Computed values

1. monoclinic SbS2 (No. 12), (001)-plane biaxial strain: -0.5%: rVV10 mean atomic volume 24.1 Å3/atom
2. rhombohedral AuKF6 (No. 166): HSE06 lowest zone-center optical phonon frequency (negative if imaginary) -28.15 cm-1